Computed values

compound & system & method & remark & mean Br-Cu ICOHP (added Br bonded to 3 Cu, in an hcp hollow) [eV] & mean Br-Cu bond order ICOBI (added Br bonded to 3 Cu, in an hcp hollow) \\
\hline
initially bare Cu(111), after adsorbing 4.6 Br per nm² & 0.66 nm² cell & r²SCAN+rVV10 & from a provisional projection & -1.16 & 0.17 \\